Calculated properties

compound & space group & system & theory & remark & result \\
\hline
V2CoNi2Si4 & P3m1 & Zn substituting for Ni (next to 2 Si and 6 V), 1 in 8 & GGA-PBEsol & - & density of states within about 0.4 eV of the Fermi level 0.674 states/eV per atom; net spin moment of the cell 0.000 μB; largest spin moment on one atom 0.000 μB \\
Hf$_2$TiV$_2$N$_5$ & R3m & - & r²SCAN & - & density of states within about 0.4 eV of the Fermi level 0.529 states/eV per atom \\
CaRuFeSi$_2$ & I-4m2 & Ni substitutional on Fe, 1/5 substitution & GGA-PBEsol & - & density of states within about 0.4 eV of the Fermi level 0.676 states/eV per atom; spin polarisation near the Fermi level -22.17 %; net spin moment of the cell 2.793 μB; largest spin moment on one atom 0.727 μB \\
Ti$_3$VTe$_8$ & R-3m & neutral missing Ti atom, supercell of 24 atoms & r²SCAN+D3(BJ) & - & density of states within about 0.4 eV of the Fermi level 0.460 states/eV per atom; spin polarisation near the Fermi level 34.64 %; net spin moment of the cell 3.238 μB; largest spin moment on one atom 1.866 μB \\
Pd$_2$Pt & P-1 & - & GGA-PBEsol & - & density of states within about 0.4 eV of the Fermi level 1.641 states/eV per atom \\
Sc$_4$FeTe & C2/c & - & optB88-vdW & - & density of states within about 0.4 eV of the Fermi level 0.927 states/eV per atom \\
orthorhombic MnAl$_6$ & - & Ge substitutional on Mn, 1/6 substitution & HSE06 & - & density of states within about 0.4 eV of the Fermi level 0.272 states/eV per atom \\
LaTi$_2$O$_6$ & I-42m & Sr substitutional on La, 1/4 substitution & r²SCAN & - & density of states within about 0.4 eV of the Fermi level 0.481 states/eV per atom \\
ScRu$_6$P$_4$ & P-6m2 & - & LDA & - & density of states within about 0.4 eV of the Fermi level 0.487 states/eV per atom \\
HfTa$_5$W$_6$ & C2/m & - & r²SCAN & - & density of states within about 0.4 eV of the Fermi level 0.860 states/eV per atom \\
ZrRuNiIn & F-43m & Hf substitutional on Zr, 1/8 substitution & TM & - & density of states within about 0.4 eV of the Fermi level 0.671 states/eV per atom \\
Nb$_{10}$Sn$_7$ & P-31m & Ga substitutional on Sn (6-fold site), 1/14 substitution & HISS & - & density of states within about 0.4 eV of the Fermi level 0.435 states/eV per atom \\
Ba$_3$MnN$_3$ & P6$_3$/m & - & GAM & - & density of states within about 0.4 eV of the Fermi level 0.447 states/eV per atom; spin polarisation near the Fermi level 60.17 %; largest spin moment on one atom 1.196 μB \\
ScPtZn & Cmcm & neutral Sc-on-Zn antisite, 36-atom cell & GGA-PBEsol & - & density of states within about 0.4 eV of the Fermi level 0.506 states/eV per atom \\
Sc4Rh2NiGa & R-3m & Y substituting for Sc (next to 1 Ga, 3 Ni, 4 Rh and 6 Sc), 1 in 16 & GGA-PBEsol & - & density of states within about 0.4 eV of the Fermi level 0.614 states/eV per atom \\
Ti$_6$RhCu & Fmmm & Ag substitutional on Cu, 1/4 substitution & r²SCAN & - & density of states within about 0.4 eV of the Fermi level 0.996 states/eV per atom \\
YAu$_3$ & Pmmn & - & vdW-DF2 & - & density of states within about 0.4 eV of the Fermi level 0.346 states/eV per atom \\
Ba$_2$Au$_3$Sn$_4$Bi & P-4m2 & neutral Ba self-interstitial, supercell of 30 atoms & r²SCAN & - & density of states within about 0.4 eV of the Fermi level 0.373 states/eV per atom \\
6R-tantalum(IV) selenide & R3m & Hf substitutional on Ta (site 2 of 2), x_Hf = 25% & r²SCAN & - & density of states within about 0.4 eV of the Fermi level 0.489 states/eV per atom \\
Nb$_4$C$_2$SiGe & P-6m2 & P substitutional on C, 1/8 substitution & r²SCAN & - & density of states within about 0.4 eV of the Fermi level 0.361 states/eV per atom \\
Ti$_5$Ta$_3$C$_4$ & Cm & neutral missing Ta atom (site 1 of 3), supercell of 24 atoms & HSE06 & - & density of states within about 0.4 eV of the Fermi level 0.405 states/eV per atom \\
Pt$_7$Cu & Fm-3m & Hf substitutional on Cu, 1/4 substitution & vdW-DF3-opt2 & doubtful & density of states within about 0.4 eV of the Fermi level 1.085 states/eV per atom \\
Ni$_6$TiGe$_4$ & P-6m2 & - & LDA & - & density of states within about 0.4 eV of the Fermi level 0.599 states/eV per atom \\
TaSiC$_2$ & P-4m2 & neutral missing Si atom, supercell of 32 atoms & HSE06 & - & density of states within about 0.4 eV of the Fermi level 0.244 states/eV per atom \\